Computed values

| compound | system | theory | remark | depth of the impinging particle after 132 fs of simulation time [angstrom] |
|---|---|---|---|---|
| p(2×1)-O/Mo(110) with O at 0.5 ML in 3-fold hollow sites | one impact of a neutral 50 eV Ar atom, normal incidence, aimed at a point 0.1 Å from the middle of the widest gap between the top atoms, trajectory passing 1.57 Å from a Mo atom 0.1 Å below the top and 1.60 Å from a Mo atom 0.1 Å below the top, slab at 0 K, depth measured down from the host's highest atom, negative above it | r2SCAN molecular dynamics | one trajectory, not a mean | -3.81 |